Computed values

## CsCl-type WTa, (110) surface plane, 4.6 Å film
EAM (force field) results
E_surf: 2.18 J/m^2

## Ti-W-Mo-Al compound Ti2WMoAl12 in I4/mmm, neutral tungsten-on-aluminum antisite defect (W_{Al}) (next to 8 Al, 2 Mo and 2 W), 32-atom cell, from the pure elements
PBEsol results
formation energy E_f: 1.38 eV

## WMoSe4 in P-6m2, Al substituting for Mo, 1 in 4
PBE+D3(BJ) results
unit-cell parameter a: 3.310 Å
unit cell dimension c: 12.65 Å
average of the 6 shortest interatomic distances from the doping site: 2.529 Å
relative change in mean atomic volume: 1.242 %

## manganese iridium cobalt germanide (Mn2IrCoGe2) in P-6m2, (11-20) surface plane, 6.2 Å film
PBEsol results
DOS within ~0.2 eV of E_F: 0.773 states/eV per atom
spin polarization near the Fermi level: -15.41 %
highest spin moment of any atom: 3.052 μB